Computed values

| Compound | Case | Functional | Remark | Result |
|---|---|---|---|---|
| amorphous In-Zn-O with In:Zn = 1:5 | Zn atom (bonded to 3 O; to 4 O without the defect; 2.11 Å from the defect) at an O vacancy (charge 0; the missing O was bonded to 1 In and 3 Zn; nearest metals Zn at 1.3 Å, Zn at 1.5 Å, Zn at 2.1 Å, In at 2.6 Å and In at 3.4 Å) | LAK on r2SCAN geometries | such values missed their lab check; a learned potential made the glass; includes a lasting rearrangement of the glass | electric quadrupole interaction constant C_Q(⁶⁷Zn) 35.2 MHz |
| amorphous Ga-Zn-O with Ga:Zn = 1:1 | Zn atom (bonded to 4 O; 3.92 Å from the defect) at an O vacancy with one H 2.4 Å away (charge -1; as H on metal; the missing O was bonded to 1 Ga and 2 Zn; the metals nearest to the vacant site are Ga at 1.4 Å, Zn at 1.6 Å, Zn at 1.7 Å, Ga at 3.3 Å and Ga at 3.4 Å) | r²SCAN | such values missed their lab check; a learned potential made the glass; metals trap two of the electrons | electric quadrupole interaction constant C_Q(⁶⁷Zn) -8.0 MHz; quadrupolar asymmetry parameter η_Q 0.77 |
| amorphous Ga-Zn-O with Ga:Zn = 1:2 | Zn atom (bonded to 4 O; 3.27 Å from the defect) at an O vacancy with one H 3.9 Å away (charge -1; as H on metal; the missing O was bonded to 4 Zn; the metals nearest to the vacant site are Zn at 1.6 Å, Zn at 1.8 Å, Zn at 1.9 Å, Zn at 2.1 Å and Zn at 2.9 Å) | r²SCAN | such values missed their lab check; a learned potential made the glass; it may ionize in a larger cell; metals trap two of the electrons, and in HSE06 such forms are almost never as stable as charge +1 | electric quadrupole interaction constant C_Q(⁶⁷Zn) -8.0 MHz; quadrupolar asymmetry parameter η_Q 0.67 |
| amorphous Ga-Zn-O with Ga:Zn = 1:5 | Zn atom (bonded to 4 O at 1.96 to 2.01 Å) (the lower in coupling of 2 such), defect-free, melt-quenched sample 7 | r2SCAN with semicore states | such values missed their lab check; a learned potential made the glass | electric quadrupole interaction constant C_Q(⁶⁷Zn) -11.6 MHz |
| amorphous In-Ga-Zn-O (In:Ga:Zn = 1:1:4) | Zn atom (with a share of the trapped electrons; neighbours O at 2.03, 2.03 and 2.10 Å; nearest metal Ga at 2.49 Å; 1.74 Å from the defect) at an O vacancy holding one H (charge -1; as H on metal; the missing O was bonded to 1 Ga and 2 Zn; nearest metals Ga at 1.6 Å, Zn at 1.7 Å, Zn at 2.3 Å, Zn at 3.1 Å and Zn at 3.2 Å) | HSE06 on r2SCAN geometries | such values missed their lab check; a learned potential made the glass; metals trap two of the electrons, and in HSE06 such forms are almost never as stable as charge +1; the sign means little, as η is near 1 | electric quadrupole interaction constant C_Q(⁶⁷Zn) -17.7 MHz; quadrupolar asymmetry parameter η_Q 0.94 |
| amorphous In-Zn-O with In:Zn = 1:2 | Zn atom (bonded to 4 O at 1.93 to 2.03 Å), defect-free, melt-quenched sample 3 | LAK on r2SCAN geometries | such values missed their lab check; a learned potential made the glass | electric quadrupole interaction constant C_Q(⁶⁷Zn) 25.5 MHz |
| amorphous In-Ga-Zn-O (In:Ga:Zn = 2:1:3) | Zn atom (bonded to 5 O at 2.04 to 2.16 Å), defect-free, melt-quenched sample 6 | r2SCAN with semicore states | such values missed their lab check; a learned potential made the glass | electric quadrupole interaction constant C_Q(⁶⁷Zn) 18.1 MHz |
| amorphous In-Ga-Zn-O (In:Ga:Zn = 2:3:1) | Zn atom (bonded to 4 O; 3.60 Å from the defect) at an O vacancy (charge 0; the missing O was bonded to 3 In; nearest metals In at 1.8 Å, In at 2.0 Å, In at 2.5 Å, Zn at 3.4 Å and Ga at 3.5 Å) | r²SCAN | such values missed their lab check; a learned potential made the glass | electric quadrupole interaction constant C_Q(⁶⁷Zn) 17.3 MHz; quadrupolar asymmetry parameter η_Q 0.54 |
| amorphous In-Ga-Zn oxide (In:Ga:Zn = 5:1:6) | Zn atom (bonded to 4 O; 3.71 Å from the defect) at two interstitial H from a split H2 (charge 0; as one H on metal and a hydroxyl; the metals nearest to either H are Zn at 1.7 Å, Zn at 1.8 Å, In at 2.7 Å, Zn at 2.7 Å and Zn at 2.7 Å) | LAK on r2SCAN geometries | such values missed their lab check; a learned potential made the glass | electric quadrupole interaction constant C_Q(⁶⁷Zn) 43.0 MHz |
| amorphous In-Ga-Zn-O (In:Ga:Zn = 1:3:6) | Zn atom (bonded to 4 O; 3.41 Å from the defect) at an O vacancy with one H 2.4 Å away (charge -1; as H on metal; the missing O was bonded to 2 In, 1 Ga and 1 Zn; the metals nearest to the vacant site are In at 1.7 Å, Ga at 1.9 Å, Zn at 2.3 Å, In at 2.6 Å and Zn at 3.4 Å) | r²SCAN | such values missed their lab check; a learned potential made the glass; it may ionize in a larger cell; metals trap two of the electrons, and in HSE06 such forms are almost never as stable as charge +1 | electric quadrupole interaction constant C_Q(⁶⁷Zn) 11.6 MHz; quadrupolar asymmetry parameter η_Q 0.66 |
| amorphous InGaZnO4 | Zn atom (neighbours O at 1.96, 2.12 and 2.15 Å; H at 1.78 Å; nearest metal Zn at 2.51 Å; 1.56 Å from the defect) at an O vacancy holding one H (charge -1; as H on metal; the missing O was bonded to 1 Ga and 3 Zn; nearest metals Zn at 1.6 Å, Zn at 1.8 Å, Ga at 1.9 Å, Zn at 2.0 Å and In at 3.4 Å) | LAK on r2SCAN geometries | such values missed their lab check; a learned potential made the glass; metals trap two of the electrons, and in HSE06 such forms are almost never as stable as charge +1 | electric quadrupole interaction constant C_Q(⁶⁷Zn) 7.7 MHz; quadrupolar asymmetry parameter η_Q 0.55 |
| amorphous In-Zn-O with In:Zn = 2:1 | Zn atom (bonded to 4 O at 1.89 to 2.12 Å), defect-free, melt-quenched sample 6 | r2SCAN with semicore states | such values missed their lab check; a learned potential made the glass | electric quadrupole interaction constant C_Q(⁶⁷Zn) -31.6 MHz |
| amorphous In-Ga-Zn-O (In:Ga:Zn = 1:1:2) | Zn atom (bonded to 3 O; to 4 O without the defect; 1.92 Å from the defect) at an O vacancy (charge 0; the missing O was bonded to 1 In, 1 Ga and 2 Zn; nearest metals Zn at 1.8 Å, In at 1.9 Å, Zn at 1.9 Å, Ga at 2.5 Å and Zn at 3.4 Å) | LAK on r2SCAN geometries | such values missed their lab check; a learned potential made the glass | electric quadrupole interaction constant C_Q(⁶⁷Zn) -18.6 MHz |
| amorphous In-Zn-O with In:Zn = 1:3 | Zn atom (bonded to 4 O at 1.85 to 2.21 Å), defect-free, melt-quenched sample 6 | LAK on r2SCAN geometries | such values missed their lab check; a learned potential made the glass | electric quadrupole interaction constant C_Q(⁶⁷Zn) -37.9 MHz |
| amorphous Ga-Zn-O with Ga:Zn = 5:1 | Zn atom (bonded to 4 O; 3.71 Å from the defect) at an O vacancy (charge +2; the missing O was bonded to 3 Ga; nearest metals Ga at 1.5 Å, Ga at 2.0 Å, Ga at 2.8 Å, Ga at 3.0 Å and Ga at 3.4 Å) | LAK on r2SCAN geometries | such values missed their lab check; a learned potential made the glass; the sign means little, as η is near 1 | electric quadrupole interaction constant C_Q(⁶⁷Zn) 39.1 MHz |
| amorphous In-Zn oxide (In:Zn = 1:1) | Zn atom (bonded to 4 O; 3.99 Å from the defect) at interstitial H (charge -1; as H on metal; nearest metals Zn at 1.6 Å, Zn at 1.6 Å, In at 2.9 Å, In at 2.9 Å and In at 3.2 Å) | HSE06 on r2SCAN geometries | such values missed their lab check; a learned potential made the glass; usually not the lowest form at this charge; includes a lasting rearrangement of the glass | electric quadrupole interaction constant C_Q(⁶⁷Zn) 25.1 MHz |